Simulation summary

One impact of a neutral 6.8 eV Xe atom on clean Pt(111) (incident axis tilted 30° from the surface normal, two top-layer Pt atoms 1.91 and 0.58 Å off axis, slab T = 0 K, depth from the top host atom (+ below, − above)) was studied in r2SCAN molecular dynamics (remark: one trajectory, not a mean), where its nearest-neighbor distance of the projectile at t = 161.7 fs equals 2.83 Å, its nearest-neighbor distance of the projectile at t = 197.7 fs equals 3.38 Å, its nearest-neighbor distance of the projectile at t = 233.7 fs equals 3.81 Å, its nearest-neighbor distance of the projectile at t = 269.7 fs equals 4.27 Å and its nearest-neighbor distance of the projectile at t = 305.7 fs equals 4.76 Å. Within r2SCAN molecular dynamics, one impact of a neutral 5 eV Ar atom on graphite (0001) substrate (incident axis tilted 60° from the surface normal, two top-layer C atoms 1.80 and 0.95 Å off axis, slab T = 0 K, depth from the top host atom (+ below, − above)) (remark: one trajectory, not a mean) is found to have a nearest-neighbor distance of the projectile at t = 72.8 fs of 2.66 Å, a nearest-neighbor distance of the projectile at t = 88.4 fs of 2.74 Å, a nearest-neighbor distance of the projectile at t = 104 fs of 2.99 Å, a nearest-neighbor distance of the projectile at t = 119.6 fs of 3.26 Å, a nearest-neighbor distance of the projectile at t = 150.7 fs of 3.56 Å and a nearest-neighbor distance of the projectile at t = 166.3 fs of 3.67 Å. One impact of a neutral 15 eV Ar atom on Br/Si(100)-(2×1) (two Br per dimer, one on each atom) (incident along the normal, aimed at a point 0.1 Å from the middle of the widest gap between the top atoms, on a line that passes 1.90 Å from Si 1.2 Å below the top and 0.15 Å from Si 2.5 Å below the top, slab at 0 K, depths below the host's highest atom, negative above it) was studied in r2SCAN molecular dynamics (remark: one trajectory, not a mean), where its nearest-neighbor distance of the projectile at t = 49 fs equals 2.93 Å, its nearest-neighbor distance of the projectile at t = 57.1 fs equals 2.64 Å, its nearest-neighbor distance of the projectile at t = 76.8 fs equals 1.89 Å, its nearest-neighbor distance of the projectile at t = 121.8 fs equals 2.72 Å, its nearest-neighbor distance of the projectile at t = 289.8 fs equals 2.79 Å and its nearest-neighbor distance of the projectile at t = 493.5 fs equals 3.10 Å. One impact of a neutral 25 eV He atom on clean W(100) (normally incident, aimed 1.87 Å from a top-layer W atom and 0.60 Å from one 1.5 Å deep, substrate temperature 0 K, depths relative to the highest substrate atom, negative above it) was studied in r2SCAN molecular dynamics (remark: one trajectory, not a mean), where its nearest-neighbor distance of the projectile at t = 12 fs equals 1.09 Å, its nearest-neighbor distance of the projectile at t = 12.9 fs equals 1.16 Å, its nearest-neighbor distance of the projectile at t = 17.5 fs equals 1.19 Å, its nearest-neighbor distance of the projectile at t = 22.7 fs equals 1.93 Å, its nearest-neighbor distance of the projectile at t = 26.8 fs equals 2.49 Å and its nearest-neighbor distance of the projectile at t = 30.7 fs equals 3.47 Å.